Calculations on La<sub>2</sub>Ni<sub>4</sub>ZnAl<sub>3</sub> (P-4m2, No. 115) with GGA-PBEsol yield a formation energy of -0.5 eV/atom. Calculations on MnCdZn2 (I4/mmm) with MS-B86bl (remark: doubtful: it includes the strain energy of another functional's geometry) yield a formation energy of 0.1 eV/atom. With HSE06 hybrid DFT, we obtain for Pt<sub>2</sub>GeSn (Fdd2, No. 43) (remark: doubtful: it includes the strain energy of another functional's geometry) a formation energy of -0.6 eV/atom. With GGA-PBEsol, we obtain for Ba<sub>2</sub>SrWS<sub>6</sub> (C2/m, No. 12) a formation energy of -1.4 eV/atom. With PET-MAD-S 1.6 (machine-learned potential), we obtain for Ag<sub>3</sub>Cu<sub>3</sub>Sn<sub>2</sub> (R3m, No. 160) a formation energy of 0.1 eV/atom. Calculations on CrIBr<sub>2</sub> (C2, No. 5) (spins ferromagnetic) with r²SCAN+rVV10 yield a formation energy of -1.2 eV/atom. When CrIBr2 (phase not stated) is measured, the formation enthalpy is -79 kcal/mol (298 K). Calculations on LaAuSbBi (Pmm2, No. 25) with r2SCAN meta-GGA yield a formation energy of -0.8 eV/atom. With GGA-PBEsol, we obtain for RuNiPtTi (F-43m, No. 216) a formation energy of -0.2 eV/atom. Calculations on YCr<sub>2</sub>Ge<sub>2</sub> (I4/mmm, No. 139) with mBEEF (remark: doubtful: it includes the strain energy of another functional's geometry) yield a formation energy of -0.5 eV/atom. Calculations on HfV<sub>2</sub>CrC<sub>4</sub> (R3m, No. 160) with GGA-PBEsol yield a formation energy of -0.4 eV/atom. With r2SCAN meta-GGA, we obtain for PdCdIn<sub>4</sub> (P4/mmm, No. 123) a formation energy of -0.2 eV/atom. With HSE06 hybrid DFT, we obtain for Sb<sub>3</sub>S<sub>4</sub> (R-3m, No. 166) (remark: doubtful: it includes the strain energy of another functional's geometry) a formation energy of 0.0 eV/atom. With GGA-PBEsol, we obtain for RhPtAgAl (F-43m, No. 216) a formation energy of -0.2 eV/atom. With r2SCAN meta-GGA, we obtain for FeCo8 (I4/mmm) (remark: doubtful: it includes the strain energy of another functional's geometry) a formation energy of 0.0 eV/atom. With GGA-PBEsol, we obtain for monoclinic Cu2HgS2SeSnTe (Cm) a formation energy of -0.2 eV/atom. Calculations on BaTeBr (Immm, No. 71) with PET-OMAD-S (machine-learned potential) yield a formation energy of -1.8 eV/atom. With HSE06 hybrid DFT, we obtain for orthorhombic UFeS3 (Cmcm) (remark: doubtful: it relaxed to a cell whose proportions differ from the given one's by over 8%) a formation energy of -1.5 eV/atom. With GGA-PBEsol, we obtain for FeCu2 (Fmmm) (remark: not the ground state) a formation energy of 0.2 eV/atom. With GGA-PBEsol, we obtain for MoGa<sub>2</sub>SbO<sub>8</sub> (Cmmm, No. 65) (remark: not the ground state) a formation energy of -1.8 eV/atom. Calculations on Nb<sub>4</sub>CrOsB<sub>4</sub> (P4/m, No. 83) with PET-OMat-S (machine-learned potential) yield a formation energy of -0.6 eV/atom. With vdW-DF3-opt2, we obtain for La2GeCl2 (R-3m) a formation energy of -1.8 eV/atom. Calculations on BaSr<sub>2</sub>ZnTe<sub>4</sub> (P2/m, No. 10) with r2SCAN meta-GGA yield a formation energy of -1.5 eV/atom. Calculations on C<sub>8</sub>H<sub>7</sub>PO<sub>2</sub> (P2<sub>1</sub>, No. 4) with rVV10 yield a formation energy of -0.2 eV/atom. Calculations on MnFe2Pt2Ni5 (P4mm) with GGA-PBEsol yield a formation energy of 0.0 eV/atom.